Simulation summary

YbBr2 [Pbca], (010) surface, 13.5 Å film
functional: HLE17
remark: 4f levels left out
EA: 4.64 eV

Ba4PI5 (010) surface [C2/m, No. 12], 9.7 Å film
functional: HSE12s
EA: 1.99 eV